First-principles data

## InBi3O6 (space group R-3, rhombohedral), S-on-O substitution (SO) (4-fold site), 1-in-24 replacement
DFT (r2SCAN) results
lattice constant a: 10.45 Å
lattice constant c: 10.87 Å
mean distance from the doped site to its 4 nearest neighbours: 2.725 Å
change in volume per atom: 2.743 %

## (110)-oriented Al3Ni3PtCo surface (space group P4mm, tetragonal), 10.0 Å slab
DFT (LDA) results
theoretical band gap: 0.00 eV

## CoTeI (space group C2/m, monoclinic)
LDA+U results
shear modulus (Hill average): 17.40 GPa
Young's modulus (Hill average): 43.90 GPa
Poisson's ratio (Hill average): 0.262

## Al2Rh3W (space group P4/mmm, tetragonal)
PET-OMat-S (machine-learned potential) results
bulk modulus: 225 GPa

## (101)-oriented Zr5Hf4Mg surface (space group P4/mmm, tetragonal), 9.3 Å slab
SOGGA results
remark: doubtful: it includes the strain energy of another functional's geometry
surface energy: 1.93 J/m²

## ordered Sb2Se1.5Te1.5 (space group Immm, orthorhombic)
TM results
density of states within about 0.2 eV of the Fermi level: 0.586 states/eV per atom

## In6IrSe2S (space group P1, triclinic), Te-on-Se substitution (TeSe) (5-fold site), 1-in-6 replacement
hybrid DFT (HSE06) results
density of states within about 0.4 eV of the Fermi level: 0.142 states/eV per atom

## ZnIr3 (space group I4/mmm, tetragonal), Ga-on-Zn substitution (GaZn), 1-in-8 replacement
DFT (PBEsol) results
density of states within about 0.4 eV of the Fermi level: 0.595 states/eV per atom

## (100)-oriented TiZr2Si2 surface (space group P4/mbm, tetragonal), 10.2 Å slab
HISS results
density of states within about 0.2 eV of the Fermi level: 0.596 states/eV per atom

## SnAg2RaS4 (space group I222, orthorhombic)
r2SCAN+rVV10 results
theoretical widest gap near the Fermi level: 0.831 eV
theoretical gap between filled and empty levels: 0.831 eV

## LuCuAs2 (space group P4/nmm), (100) surface, 7.6 Å film
vdW-DF results
remark: doubtful: it includes the strain energy of another functional's geometry
surface energy: 1.04 J/m²

## C2Sn5Pb (space group Pmm2)
DFT (PBEsol) results
volume: 25.3 Å³ per atom